Q: What does PBEsol ΔSCF on r2SCAN geometries give for a complex of a hydrogen interstitial defect and an oxygen vacancy in cubic scandia (charge -1, atom: Sc with 1 H at 1.99 Å and 5 O at 2.08 to 2.26 Å, 2.0 Å from the defect) (remark: such values missed their lab check, which had only other elements)?
A: The Sc 2p core-level shift relative to the same site in the perfect crystal is -1.45 eV and the Sc 2p core-level binding energy shift relative to the average over Sc sites in the perfect crystal is -1.47 eV.

Task: estimate the r2SCAN ΔSCF result for a complex of hafnium-site scandium and oxygen-site sulfur in m-hafnia (charge +1, on the O site with 3 Hf at 2.04 to 2.14 Å, atom: Sc with 6 O at 2.02 to 2.29 Å and 1 S at 2.46 Å, part of the defect) (remark: such values missed their lab check, which had only other elements).
Answer: Sc 2p core-level binding energy shift relative to substitutional Sc on the Hf site in charge state -1 0.18 eV, initial-state Sc 2p binding-energy shift with respect to the Sc_Hf defect with charge -1 0.46 eV and core-hole screening contribution to the Sc 2p binding-energy shift with respect to substitutional Sc_Hf with charge -1 -0.28 eV